Ag2 Cu2 Eu1 Ge4 Sr1 (C222) by rev-vdW-DF2+U (remark: doubtful: it includes the strain energy of another functional's geometry) -> E_mix (ref. SrAgCuGe₂ and EuAgCuGe₂, both I-4m2) -0.872 meV/atom